First-principles data

crystal  space group  case  theory  net Bader charge on Sn in the ground state [e]  Bader charge difference Δq of Sn (defective minus pristine crystal) [e]
rutile SnO2  P42/mnm  Ni on Sn's site, charge 0, atom: Sn with 6 O at 2.05 to 2.07 Å, 4.8 Å from the defect  r2SCAN  2.58  0.00